compound	space group	case	theory	remark	density of states within about 0.4 eV of the Fermi level [states/eV per atom]
In2Ga4P3Sb3	Pmm2	neutral In-on-Ga antisite (next to 4 P), 24-atom cell	GGA-PBEsol	-	0.048
Si3C	P3m1	neutral O interstitial, 36-atom cell	GFN1-xTB (tight binding)	-	0.112
Hf2Ta3C5	Immm	-	r2SCAN+SOC	-	0.255
orthorhombic Ga4NAs2Sb	Pmm2	cadmium dopant on a gallium site (next to 2 N), sublattice concentration 1/16	GGA-PBEsol	-	0.074
TaTi3Se8	P-3m1	neutral Ti vacancy (site 2 of 2), 36-atom cell	optB88-vdW	-	0.502
cubic PtSrSi	P213	barium dopant on a strontium site, sublattice concentration 1/8	GGA-PBEsol	-	0.254
monoclinic ordered PbSi1.5Ge2.5	Cm	-	GGA-PBE	-	0.134
PtAuSn4	R-3m	Ga substituting for Sn (10-fold site), 1 in 16	GGA-PBE	doubtful	0.455